Computed values

loss of one H atom from adsorbed CH3CH2CH2CH2 to the Ir(100) surface, leaving CH3CH2CH2CH* and H*
functional: rev-vdW-DF2
remark: this method missed its lab check
ETS − EIS, with the adsorbed reactant as initial state: 0.18 eV

reaction Ru(C2H5)Cp(CO)2* → Ru(C2H5)Cp(CO)* + CO* on Ru(0001) precovered with 10.1 O per nm², supercell area of 1.59 nm²
functional: r2SCAN+rVV10//rev-vdW-DF2
remark: the same calculation in rev-vdW-DF2 missed its lab check on clean surfaces' barriers
ETS − EIS, with the adsorbed reactant as initial state: 0.03 eV
change in transition-state energy from the clean surface, with both energies relative to the gas: 1.41 eV

CH3CH2I(ads) → CH2CH2I(ads) + H(ads) on Mo(110) at a (CH3)3CN precoverage of 2.9 nm⁻², supercell area of 1.75 nm²
functional: RPBE//rev-vdW-DF2
remark: the barrier may be too high, as the path starts above the reactants' lowest state; the path may rise further; only an estimate, as no saddle converged; further bonds break past the saddle; the reactant is unbound in this method, so this means little
ETS − EIS, with the adsorbed reactant as initial state: 1.26 eV

reaction Ta((CH3)3CN)(N(CH3)2)N* → Ta((CH3)3CN)N* + N(CH3)2* on N-terminated ε-TaN(10-11)
functional: optB88-vdW//rev-vdW-DF2
remark: the same calculation in rev-vdW-DF2 missed its lab check
ETS − EIS, with the adsorbed reactant as initial state: 0.93 eV

the reaction AlH2(N(CH3)3)* → AlH(N(CH3)3)* + H* on Al/Cu-terminated θ-CuAl2(101)
functional: r2SCAN+rVV10//rev-vdW-DF2
remark: the same calculation in rev-vdW-DF2 missed its lab check
ETS − EIS, with the adsorbed reactant as initial state: 0.09 eV

scission of surface-bound NH2NH into surface-bound NH2 and NH on Rh(100)
functional: rev-vdW-DF2
remark: this method missed its lab check
ETS − EIS, with the adsorbed reactant as initial state: 0.54 eV

loss of one F atom from adsorbed RuF4 to the Al/Ru-terminated RuAl(110) surface, leaving RuF3* and F*
functional: optB88-vdW//rev-vdW-DF2
remark: the same calculation in rev-vdW-DF2 missed its lab check
ETS − EIS, with the adsorbed reactant as initial state: 0.52 eV

reaction Al(N(CH3)2)(Me-amd)* → Al(N(CH3)2)* + Me-amd* on Al-terminated NiAl(100), Me-amd: N,N'-dimethylacetamidinate
functional: r2SCAN+rVV10//rev-vdW-DF2
remark: the same calculation in rev-vdW-DF2 missed its lab check
ETS − EIS, with the adsorbed reactant as initial state: 0.86 eV